Formula	Functional	Remark	ΔE_r (each adsorbed species calculated separately) [eV]
the reaction CHCCHCHO* + O* → CHCCHCO* + OH* on Rh(100)	optB88-vdW//rev-vdW-DF2	not checked against measurements	0.04